DFT results

zinc-blende cadmium telluride, (H_i–v_Cd) defect complex, charge +1, Cs symmetry, local vibrational mode: the highest of 3 found about its light atoms, mainly a stretch of Te-H
functional: PBEsol at r²SCAN's lattice
harmonic wavenumber for a supercell of 64 lattice sites with single-k-point sampling: 1947 cm⁻¹

amorphous GaZnO_x (Ga/Zn = 1/2), O atom (bonded to 1 Ga and 2 Zn at 1.83 to 1.97 Å), defect-free, melt-quenched sample 5
functional: r²SCAN with semicore states
remark: such values missed their lab check; a learned potential made the glass; the sign means little, as η is near 1
¹⁷O C_Q: 4.19 MHz